DFT results

## monoclinic F6NaO2Re2 in C2/m, monoclinic
r²SCAN results
unscreened free-carrier plasma energy ħω_p: 4.19 eV
minimum Drude plasma frequency over polarization directions: 0.03 eV
position of the lowest plasmon resonance: 3.47 eV
interband threshold energy Eib: 3.75 eV
above-plasmon transparency window width: 0.28 eV
localized surface plasmon resonance quality factor −ε1/ε2 at 633 nm: 7.9